Zn2MnN3 (100) (Cmc2_1) (film 9.4 angstroms in thickness) was studied in PBEsol+DMFT (remark: not the ground state), where its largest lasting moment of a d shell in the paramagnet equals 1.773 μB and its largest instantaneous moment of a d shell equals 2.363 μB.
Within PBEsol+DMFT, Cd substituting for Cu (site 2 of 2) in Cu4NiSi2S7 (P1) (1 in 8) is found to have a largest lasting moment of a d shell in the paramagnet of 0.804 μB and a largest instantaneous moment of a d shell of 1.050 μB.